The reaction [C4H7O2]* + HfCl4 → Cl* + [C4H7O2]HfCl3* at a full inhibitor layer of butanoic acid (bound by nPrCOOH + OH* → C4H7O2* + H2O; 5.0 per nm²) on amorphous HfO₂ with 6.7 OH/nm² (1.19 nm² cell) was studied in r²SCAN+rVV10 (remark: an unconfirmed saddle; one patch of a glass that a learned potential made), where its atoms-in-molecules (AIM) charge of the reacting O atom at the transition state equals -1.28 e and its atoms-in-molecules (AIM) charge of the reacting Cl atom at the transition state equals -0.59 e.
Within transition-state theory on r²SCAN+rVV10, the reaction [C2H5S]* + Ru(tmm)(CO)3 → [C2H5S]Ru(tmm)(CO)2* + CO (Ru(tmm)(CO)3 = tricarbonyl(trimethylenemethane)ruthenium) at a full inhibitor layer of diethyl sulfide (bound by Et2S → C2H5S* + C2H5*; 2.5 per nm²) on bare ruthenium(0001) (1.57 nm² cell, gas at 10 Pa) (remark: not checked against measurements; an unconfirmed saddle; the product can fall back, so it assumes a further step that takes 1 s; the separated products may be too high; with estimated vibrations) is found to have a log10(r_net / s⁻¹) per site at 150 °C, competing reactions neglected of -7.9, a log10(r_net / s⁻¹) per site at 250 °C, competing reactions neglected of -9.1 and a log10(r_net / s⁻¹) per site at 350 °C, competing reactions neglected of -8.9.
The reaction [C8H17O3P]H* + Hf(NMe2)4 → [C8H17O3P]Hf(NMe2)3* + HNMe2 (Hf(NMe2)4 = tetrakis(dimethylamido)hafnium) at a full inhibitor layer of octylphosphonic acid (bound by OctPO3H2 + NH2* → PC8H18O3* + NH3; 4.3 per nm²) on amorphous Si₃N₄ with surface densities of 4.3 NH₂ and 4.3 NH per nm² (1.16 nm² cell, gas at 10 Pa) was studied in transition-state theory on optB88-vdW//r²SCAN+rVV10 (remark: not checked against measurements; from a constrained structure, not a true saddle; its edge-sharing tetrahedra may be unusually reactive; one patch of a glass that a learned potential made; the final products' energy is unknown; the slab has a lower form; with estimated vibrations), where its log10(r_net / s⁻¹) per site at 150 °C, competing reactions neglected equals -49.1, its log10(r_net / s⁻¹) per site at 250 °C, competing reactions neglected equals -41.0 and its log10(r_net / s⁻¹) per site at 350 °C, competing reactions neglected equals -35.5.
Bis(hexafluoroacetylacetonato)copper adsorbed on a full inhibitor layer of (dimethylamino)trimethylsilane (bound by SiMe3(NMe2) + H* → SiC3H9* + C2H7N; 2.8 per nm²) on amorphous SiO₂ with 4.1 OH/nm² (1.45 nm² cell) was studied in r²SCAN+rVV10 (remark: crowded by its periodic images; one patch of a glass that a learned potential made; the slab has a lower form), where its minimum Cu(molecule)–H(inhibitor) distance equals 2.56 Å, its Cu height of the precursor above the pristine layer's top heavy atom equals 2.2 Å and its adsorbate net charge from Bader analysis equals -0.06 e.
Within transition-state theory on optB88-vdW//r²SCAN+rVV10, the reaction Mo(cht)(CO)3 → C10H7MoO3* + H* (by C-H scission; Mo(cht)(CO)3 = tricarbonyl(cycloheptatriene)molybdenum) at a full inhibitor layer of aniline (bound by aniline → C6H6N* + ½ H2; 2.7 per nm²), less one molecule per cell, on bare tungsten(110) (1.48 nm² cell, gas at 10 Pa) (remark: not checked against measurements; with estimated vibrations) is found to have an activation energy for reaction out of the adsorbed state from the Arrhenius equation at 250 °C of 0.50 eV, a log10 of the first-order rate constant for reaction of the adsorbed species, in s⁻¹, at 250 °C of 8.3, a lg(k_rev/s⁻¹), T = 250 °C of 4.0 and a log10 of the reactive sticking coefficient at 250 °C of -0.3.
The reaction Ru(EtCp)2 → C14H17Ru* + H* (by C-H scission; Ru(EtCp)2 = bis(ethylcyclopentadienyl)ruthenium) on bare TiC(100) (1.21 nm² cell, gas at 10 Pa) was studied in transition-state theory on optB88-vdW//r²SCAN+rVV10 (remark: r2SCAN+rVV10 missed its lab check on sticking probabilities; crowded by its periodic images; with estimated vibrations), where its log10 of the first-order rate constant for reaction of the adsorbed species, in s⁻¹, at 250 °C equals 3.8.
The reaction O-H* + Ru(EtCp)2 → O-Ru(EtCp)* + EtCpH (Ru(EtCp)2 = bis(ethylcyclopentadienyl)ruthenium) at a full inhibitor layer of 3-hexyne (bound by hexyne + H* → C6H11*; 2.7 per nm²), less one molecule per cell, on amorphous WO3 with 4.1 OH per nm² (a model of tungsten's native oxide) (1.46 nm² cell) was studied in HSE06-D3(BJ)//r²SCAN+rVV10 (remark: not checked against measurements; from a constrained structure, not a true saddle; one patch of a glass that a learned potential made), where its energy of the transition state with respect to the separated reactants equals 1.09 eV, its transition-state energy relative to the adsorbed state equals 2.11 eV and its ΔE‡ shift of the TS level by the inhibitor (inhibited − uninhibited, best site on each) equals 1.22 eV.
MoO2Cl2 adsorbed on TiN(111), with a full layer of F in the places of the next N (0.93 nm² cell, gas at 10 Pa) was studied in transition-state theory on rev-vdW-DF2//r²SCAN+rVV10 (remark: not checked against measurements; includes a rearrangement of the surface), where its log10 θeq of the intact molecule at 250 °C, neglecting reactions equals -13.7.
The reaction CoCp(CO)2 → Co(C5H5)(CO)* + CO* (CoCp(CO)2 = dicarbonyl(cyclopentadienyl)cobalt) on bare copper(111) (0.88 nm² cell, gas at 10 Pa) was studied in transition-state theory on optB88-vdW//r²SCAN+rVV10 (remark: r2SCAN+rVV10 missed its lab check on sticking probabilities; a structure isn't fully relaxed), where its activation energy for reaction out of the adsorbed state from the Arrhenius equation at 250 °C equals 0.31 eV, its log10 of the first-order rate constant for reaction of the adsorbed species, in s⁻¹, at 250 °C equals 10.1, its lg(k_rev/s⁻¹), T = 250 °C equals 8.3 and its log10 of the forward turnover frequency in s⁻¹ at 250 °C, neglecting the reverse reaction equals 4.2.
The reaction O-H* + Ru(EtCp)(NC4H4) → O-Ru(EtCp)* + pyrrole (Ru(EtCp)(NC4H4) = (ethylcyclopentadienyl)(pyrrolyl)ruthenium) on amorphous MoO3 with 4.1 OH per nm² (a model of molybdenum's native oxide) (1.46 nm² cell, gas at 10 Pa) was studied in transition-state theory on optB88-vdW//r²SCAN+rVV10 (remark: r2SCAN+rVV10 missed its lab check on sticking probabilities; an upper limit; from a constrained structure, not a true saddle; one patch of a glass that a learned potential made; with estimated vibrations), where its activation energy for reaction out of the adsorbed state from the Arrhenius equation at 250 °C equals 0.38 eV and its log10 of the first-order rate constant for reaction of the adsorbed species, in s⁻¹, at 250 °C equals 9.1.
Within optB88-vdW//r²SCAN+rVV10, H2 adsorbed on amorphous TiO2 with 4.1 OH per nm², carrying the product of O-H* + Ru(acac)3 → O-Ru(acac)2* + Hacac (1.46 nm² cell) (remark: not checked against measurements; one patch of a glass that a learned potential made; the precursor's own reaction is doubtful) is found to have a molecular adsorption energy, E(surface + molecule) − E(surface) − E(molecule) of -0.13 eV.
The reaction [C7H5O2]* + MoCl5 → Cl* + [C7H5O2]MoCl4* at a full inhibitor layer of benzoic acid (bound by PhCOOH + OH* → C7H5O2* + H2O; 4.5 per nm²) on amorphous Al2O3 with 7.2 OH per nm² (1.11 nm² cell) was studied in r²SCAN+rVV10 (remark: not checked against measurements; from a constrained structure, not a true saddle; one patch of a glass that a learned potential made; the slab has a lower form), where its energy of the transition state with respect to the separated reactants equals 3.35 eV and its transition-state energy relative to the adsorbed state equals 3.89 eV.
The reaction HfCl4 → HfCl3* + Cl* at a full inhibitor layer of (dimethylamino)trimethylsilane (bound by SiMe3(NMe2) → SiC5H14N* + ½ H2; 1.9 per nm²), less one molecule per cell, on bare iridium(111) (1.59 nm² cell) was studied in optB88-vdW//r²SCAN+rVV10 (remark: not checked against measurements), where its energy of the transition state with respect to the separated reactants equals -1.85 eV, its transition-state energy relative to the adsorbed state equals 0.35 eV, its ΔE‡ shift of the TS level by the inhibitor (inhibited − uninhibited, best site on each) equals -0.56 eV and its energy change of reaction from isolated reactants to adsorbed products equals -1.95 eV.